Calculated properties

crystal, symmetry, case, theory, remark, "E_b to the dislocation (E_b > 0 attractive), E_F − E_VBM = 0.72 eV [eV]", "E_b to the dislocation (E_b > 0 attractive), E_F − E_VBM = 2.96 eV [eV]"
SiC, "P63mc, #186", "interstitial F at the Si core of the basal 30° Shockley partial, 4H polytype, Burgers vector 1/3⟨1-100⟩, line along ⟨11-20⟩, glide plane (0001), core structure: glide set, with its core atoms paired along the line, one defect per 12.3 Å of line", HSE06 on r²SCAN geometries, the same calculation in r2SCAN missed its lab check in Si, 3.48, 0.56